When CsYAgTe3 [Cmcm] is calculated with DFT (r2SCAN), the smallest principal value of ħω_p is 0.28 eV, the intermediate-to-maximum principal plasma frequency ratio is 0.87, the planar-surface αs is 72 %, the Q_LSP (−ε′/ε″) at 1550 nm is 0.69, the reflectivity R(λ = 1550 nm) is 57 % and the polarization-dependent reflectance difference (1550 nm) is 57 points.
We ran DFT (PBEsol) on HgIn [Pm-3m] (wavelength: 633, thickness: 10) and found that its smallest principal value of ħω_p is 9.94 eV, its intermediate-to-maximum principal plasma frequency ratio is 1, its reflectivity R(λ = 633 nm) is 83 %, its Q_LSP (−ε′/ε″) at 633 nm is 1.53, its CIE L* is 93 and its a* value is 0.00.
We ran DFT (r2SCAN) on potassium plutonium boride (K7PuB48) [#221] (wavelength: 555, thickness: 200) and found that its smallest principal value of ħω_p is 2.45 eV, its intermediate-to-maximum principal plasma frequency ratio is 1, its spectral width of the transparent region above the lowest plasmon frequency is 0.00 eV, its reflectivity R(λ = 555 nm) is 8 %, its Q_LSP (−ε′/ε″) at 555 nm is 0.00 and its CIE L* is 37.
We ran DFT (r2SCAN) on cesium oxide (Cs6O) [#227] (wavelength: 633, thickness: 10) and found that its smallest principal value of ħω_p is 1.47 eV, its intermediate-to-maximum principal plasma frequency ratio is 1, its spectral width of the transparent region above the lowest plasmon frequency is 10.67 eV, its reflectivity R(λ = 633 nm) is 20 %, its Q_LSP (−ε′/ε″) at 633 nm is 0.00 and its CIE L* is 34.
When strontium lanthanum oxide (Sr2LaO3) [#71] is calculated with DFT (r2SCAN), the smallest principal value of ħω_p is 4.16 eV, the intermediate-to-maximum principal plasma frequency ratio is 0.98, the planar-surface αs is 44 %, the visible light transmission (VLT) at 200 nm film thickness is 11 %, the Q_LSP (−ε′/ε″) at 555 nm is 0.00 and the reflectivity R(λ = 555 nm) is 8 %.
When ZrAl3C3 [P63/mmc] is calculated with DFT (r2SCAN), the smallest principal value of ħω_p is 0.94 eV, the intermediate-to-maximum principal plasma frequency ratio is 1, the planar-surface αs is 57 %, the visible light transmission (VLT) at 10 nm film thickness is 61 %, the Q_LSP (−ε′/ε″) at 633 nm is 0.00 and the reflectivity R(λ = 633 nm) is 20 %.
When lanthanum zirconium nitride (LaZrN2) [#227] is calculated with DFT (r2SCAN), the smallest principal value of ħω_p is 4.67 eV, the intermediate-to-maximum principal plasma frequency ratio is 1, the planar-surface αs is 42 %, the visible light transmission (VLT) at 200 nm film thickness is 12 %, the Q_LSP (−ε′/ε″) at 555 nm is 0.00 and the reflectivity R(λ = 555 nm) is 5 %.
When potassium copper selenide (K2Cu3Se3) [#12] is calculated with r²SCAN+rVV10, the smallest principal value of ħω_p is 0.33 eV, the intermediate-to-maximum principal plasma frequency ratio is 0.33, the planar-surface αs is 76 %, the visible light transmission (VLT) at 10 nm film thickness is 81 %, the Q_LSP (−ε′/ε″) at 633 nm is 0.00 and the reflectivity R(λ = 633 nm) is 16 %.
We ran r²SCAN+rVV10 on BaHg [Pm-3m] and found that its smallest principal value of ħω_p is 5.13 eV, its intermediate-to-maximum principal plasma frequency ratio is 1, its planar-surface αs is 33 % and its visible light transmission (VLT) at 10 nm film thickness is 36 %.
We ran r²SCAN+rVV10 on potassium copper selenide (K3Cu5Se5) [#20] (wavelength: 633, thickness: 10) and found that its smallest principal value of ħω_p is 0.10 eV, its intermediate-to-maximum principal plasma frequency ratio is 0.93, its spectral width of the transparent region above the lowest plasmon frequency is 1.61 eV, its reflectivity R(λ = 633 nm) is 12 %, its Q_LSP (−ε′/ε″) at 633 nm is 0.00 and its CIE L* is 30.
We ran r²SCAN+rVV10 on aluminum selenide (Al3Se4) [#166] and found that its smallest principal value of ħω_p is 0.70 eV, its intermediate-to-maximum principal plasma frequency ratio is 1, its planar-surface αs is 63 %, its visible light transmission (VLT) at 10 nm film thickness is 88 %, its Q_LSP (−ε′/ε″) at 633 nm is 0.00 and its reflectivity R(λ = 633 nm) is 9 %.
When hafnium titanium nitride (HfTi5N6) [#12] is calculated with DFT (r2SCAN), the smallest principal value of ħω_p is 6.26 eV, the intermediate-to-maximum principal plasma frequency ratio is 0.97, the planar-surface αs is 23 %, the visible light transmission (VLT) at 10 nm film thickness is 71 %, the Q_LSP (−ε′/ε″) at 633 nm is 3.96 and the reflectivity R(λ = 633 nm) is 87 %.